PET-OMat-S (machine-learned potential) predicts that Au3Cu3Sn2 (space group Pmmm) has a shear modulus (Hill average) of 15.39 GPa, a Young's modulus (Hill average) of 43.86 GPa, a Poisson's ratio (Hill average) of 0.425, a longitudinal speed of sound in a polycrystal of 3.093 km/s, a transverse speed of sound in a polycrystal of 1.116 km/s and an elastic Debye temperature of 146.4 K.
DFT-r2SCAN predicts that tetragonal NiAgGa4 (space group P4/mmm, no. 123) (-3% uniaxial strain along [001]) has a calculated band gap of 0.00 eV.
PET-MAD-S 1.6+D3(BJ) (machine-learned potential) predicts that InSeCl7 (space group P1) has a lowest optical phonon at the zone centre (negative if imaginary) of 32.86 cm⁻¹.
MACE-MPA-0 (machine-learned potential) predicts that LaFeSi (space group P4/nmm) has a formation energy of -0.59 eV/atom.